Task: estimate the GGA-PBE result for PdNiSn2 [No. 11].
Answer: electronic density of states near the Fermi level (within about 0.2 eV) 0.352 states/eV per atom